{"formula": "A15 Mo3Ge", "sg": "Pm-3n", "case": "(111) surface", "xc": "DFT-r2SCAN", "E_surf [J m-2]": 2.8}
{"formula": "(1 0 1)-oriented orthorhombic IrO6Y2 surface", "sg": "P2_12_12_1", "xc": "DFT-r2SCAN", "E_surf [J m-2]": 1.1}
{"formula": "(1 0 0)-oriented tetragonal AgF6KNi2 surface", "sg": "P4/mmm", "xc": "r2SCAN+U", "E_surf [J m-2]": 0.6}
{"formula": "(10-11)-oriented hexagonal AsF5 surface", "sg": "P6_3/mmc", "xc": "r2SCAN+rVV10", "E_surf [J m-2]": 0.1}
{"formula": "ZnMnS2", "sg": "P3m1", "case": "(10-10) surface", "xc": "r2SCAN+U", "E_surf [J m-2]": 0.5}
{"formula": "Sb2TeI", "sg": "R-3m", "case": "(0001) surface", "xc": "r2SCAN+rVV10", "E_surf [J m-2]": 0.1}
{"formula": "(0 1 0)-oriented orthorhombic HfVW surface", "sg": "Imma", "xc": "DFT-r2SCAN", "E_surf [J m-2]": 2.8}
{"formula": "(1 1 1)-oriented cubic NbReTa2 surface", "sg": "Fm-3m", "xc": "DFT-r2SCAN", "E_surf [J m-2]": 3.1}
{"formula": "Ca4Rh7Bi6", "sg": "Im-3m", "case": "(100) surface", "xc": "DFT-r2SCAN", "E_surf [J m-2]": 1.1}
{"formula": "(2 0 1)-oriented monoclinic BGeNi4 surface", "sg": "P2_1/m", "case": "treated as non-magnetic", "xc": "DFT-r2SCAN", "E_surf [J m-2]": 1.9}
{"formula": "MnAl2Si", "sg": "P63/mmc", "case": "(10-10) surface", "xc": "DFT-r2SCAN", "E_surf [J m-2]": 1.5}
{"formula": "Zr2Zn", "sg": "I4/mmm", "case": "(213) surface", "xc": "DFT-r2SCAN", "E_surf [J m-2]": 1.8}
{"formula": "In3CrO6", "sg": "R-3", "case": "(12-32) surface", "xc": "DFT-r2SCAN", "E_surf [J m-2]": 1.5}
{"formula": "(10-11)-oriented rhombohedral Co8MgSc3 surface", "sg": "R3m", "xc": "DFT-r2SCAN", "E_surf [J m-2]": 2.1}
{"formula": "Ta6AlSb", "sg": "Pm-3", "case": "(110) surface", "xc": "DFT-PBEsol", "E_surf [J m-2]": 2.3}
{"formula": "(2 0 -1)-oriented monoclinic As2SSe2 surface", "sg": "C2/m", "xc": "r2SCAN+rVV10", "E_surf [J m-2]": 0.3}
{"formula": "ThMoC2", "sg": "Pnma", "case": "(001) surface", "xc": "DFT-r2SCAN", "E_surf [J m-2]": 1.8}
{"formula": "(0 1 1)-oriented orthorhombic AsHTi2 surface", "sg": "Cmcm", "xc": "DFT-r2SCAN", "E_surf [J m-2]": 1.4}
{"formula": "CrGa4", "sg": "Pnnm", "case": "(110) surface", "xc": "DFT-r2SCAN", "E_surf [J m-2]": 0.8}
{"formula": "MgBe2Se3", "sg": "Cc", "case": "(33-1) surface", "xc": "DFT-r2SCAN", "E_surf [J m-2]": 0.5}
{"formula": "(1 1 2)-oriented tetragonal Al2Au7Mg surface", "sg": "I4/mmm", "xc": "DFT-r2SCAN", "E_surf [J m-2]": 0.9}
{"formula": "(1 2 0)-oriented orthorhombic Hg4SeTe3 surface", "sg": "Pmn2_1", "xc": "r2SCAN+rVV10", "remark": "perhaps lowered by a distortion", "E_surf [J m-2]": 0.2}
{"formula": "Ba3Bi2O8", "sg": "R-3m", "case": "(11-23) surface", "xc": "r2SCAN+rVV10", "E_surf [J m-2]": 0.7}
{"formula": "(1 0 3)-oriented orthorhombic RuSi3Th2 surface", "sg": "Imm2", "xc": "DFT-r2SCAN", "E_surf [J m-2]": 1.4}